Simulation summary

crystal  method  remark  adatom–surface-atom exchange energy [eV]
single W adatom on the Al(111) surface whose outermost layer is one-quarter Ti  r²SCAN+rVV10  the added element's arrangement is assumed  -2.745